At the DFT-r2SCAN level, C substituting for Si at the (113) twin boundary in C54 TiSi2 (one solute atom per 0.72 nm², with a the shortest axis and c the longest) (remark: not checked against measurements; may depend strongly on the coverage; the fracture surfaces are metastable) shows a free-surface segregation energy from its most stable form, off the lattice sites beside an empty Si site, in bulk TiSi2 (negative if bound) (solute at its most stable site on either fracture surface) of -2.57 eV.